DFT results

* amorphous InGaZnO4, Ga atom (bonded to 4 O; to 5 O without the defect; 2.70 Å from the defect) at an O vacancy holding two H (charge +2; as one H on metal and a hydroxyl; the missing O was bonded to 1 Ga and 3 Zn; nearest metals Zn at 1.8 Å, Zn at 1.9 Å, Zn at 2.7 Å, Ga at 3.1 Å and In at 3.4 Å): LAK on r2SCAN geometries (remark: such values missed their lab check; a learned potential made the glass) ⁷¹Ga quadrupole coupling constant (C_Q) -19.3 MHz
* dissociation of adsorbed MoO2 into adsorbed MoO and O on O-precovered Mo(110) (10.7 O atoms per nm²), slab cell with a surface area of 1.12 nm²: harmonic transition-state theory on r2SCAN+rVV10//rev-vdW-DF2 (remark: the same calculation in rev-vdW-DF2 missed its lab check on clean surfaces' barriers; the layer rearranges into a higher form than its reference, and a lower one may exist; the layer has a lower arrangement that the search missed; the barrier may be too high, as the path starts above the reactants' lowest state; the saddle has no imaginary mode on a rigid slab; the barrier may be too low, as DFT didn't follow the whole path) 200 °C forward rate constant, log10(k/s⁻¹) 3.3, 300 °C forward rate constant, log10(k/s⁻¹) 4.8, 400 °C forward rate constant, log10(k/s⁻¹) 5.8
* T-phase (P42/nmc) HfO2 (112) film with 8 layers of metal ions and vacuum on both sides, indices for (a, b, c) = (3.6, 3.6, 5.2) Å, 5 H2O(ads) per 36 Å² on each side: r2SCAN+rVV10 (remark: this method missed its lab check; the film left that phase as it relaxed, and what it became depends on the search) total-energy change on adsorption per H2O added to the pristine slab (negative if stabilizing) -1.510 eV
* the reaction BH3* → BH2* + H* on Ru(0001): harmonic transition-state theory on RPBE//rev-vdW-DF2 200 °C forward rate constant, log10(k/s⁻¹) 10.7, 300 °C forward rate constant, log10(k/s⁻¹) 11.2, 400 °C forward rate constant, log10(k/s⁻¹) 11.6, log10(k_rev/s⁻¹) at 300 °C, per site at unit coverages 11.6, log10 of the reaction probability per gas-surface collision at 300 °C 0.0
* amorphous In-Ga-Zn oxide (In:Ga:Zn = 2:1:1), O atom (bonded to 1 In, 1 Ga and 1 Zn at 1.84 to 2.15 Å), defect-free, quenched sample 4: LAK on r2SCAN geometries (remark: such values missed their lab check; a learned potential made the glass) C_Q (e²qQ/h) of ¹⁷O 4.73 MHz
* bare Cu(111), bis(ethylcyclopentadienyl)ruthenium adsorbed on a full inhibitor layer of trichloro(propyl)silane (bound by Si(nPr)Cl3 → SiC3H7Cl2* + Cl*; 2.0 per nm²), 1.48 nm² cell, gas at 10 Pa: transition-state theory on r2SCAN+rVV10 (remark: not checked against measurements; with estimated vibrations) base-10 logarithm of the equilibrium fractional coverage of the intact adsorbate at 250 °C, without reactions -7.0
* amorphous In-Ga-Zn oxide (In:Ga:Zn = 5:1:3), O atom (neighbours Zn at 1.98 Å (which has 4 O), In at 2.12 Å (5 O), In at 2.17 Å (5 O), In at 2.26 Å (6 O)), defect-free, quenched sample 4, 1 eV broadening, energy scale calibrated to ZnO's measured peak: r2SCAN with half a core hole (remark: such values missed their lab check; a learned potential made the glass) X-ray absorption onset E_onset at the O K edge (0.25 Mb criterion) 531.76 eV, normalized first moment of the O K-edge XAS spectrum over 528–548 eV 538.39 eV, O K-edge XANES peak energy (peak 1 of 2) 534.2 eV, energy of the 2nd of 2 peaks in the O K-edge XANES 540.4 eV
* L10 PtCd: TASK (remark: not checked against measurements) total Fermi surface area, summed over both spins 26.7 Å⁻², average carrier speed at the Fermi level 13.2 ×10⁵ m/s, electronic density of states at the Fermi energy, N(E_F) 0.241 states/(eV atom)
* monoclinic (P21/c) HfO2 with Sn on 25% of the cation sites, stress-free, one quasi-random Hf24Sn8O64 cell: LDA (remark: not checked against measurements) calculated E_gap (counting any defect levels) 3.19 eV
* wurtzite ZnO doped with 16.7% Mg on the cation sites, (0001) film, ε_xx = ε_yy = +2%, single SQS cell (Zn40Mg8O48), single ferroelectric domain: r2SCAN+rVV10 clamped-ion e33 -0.52 C m⁻², e33 − e33^(0), with e33^(0) the clamped-ion term 2.26 C m⁻², elastic stiffness coefficient C33, clamped-ion contribution 273 GPa
* an O vacancy in a stack of amorphous Al2O3 between TiN(001) electrodes with 5.2 more O per nm², 2.1 Å from the electrode's outer plane at interface 2, at a site bonded to 1 Al + 1 Ti, 8.6×10¹³ per cm²: r2SCAN (remark: one site in one model; not checked against measurements) E_f at the electrode's E_F (O2 molecule reference) 5.15 eV, gettering energy of this site's O into interior interstitial sites of the electrode (negative = favorable) 6.65 eV, scavenging energy for moving this site's O into an existing N vacancy in the electrode (negative = favourable) 0.29 eV
* (101)-oriented α-cristobalite SiO2 with a single-silanol surface concentration of 4.9 × 10¹⁴ cm⁻², Hf atom (in C6H20HfN3O3Zr; bonded to 3 O, and to 2 O of the surface) of the adsorbed product of the step Hf-O-H* + Zr(NMe2)4 → Hf-O-Zr(NMe2)3* + HNMe2 (earlier: HfCl4 binds at O-H and loses Cl as HCl, then H2O replaces the grafted group's Cl with OH, releasing HCl (three times)), adsorbate coverage of 0.61 per nm²: r2SCAN ΔSCF on r2SCAN+rVV10 geometries (remark: its lab check passed, but had no case like this; its calibration, in a metal, may not carry over; the product may have lower forms; less sure, as electrons probably drifted into a level that the hole pulls down; less sure for a transition metal in a compound) Hf 4f7/2 core-electron binding energy (CEBE) from the adsorbate-free substrate's vacuum level on a scale anchored to one measured line 22.43 eV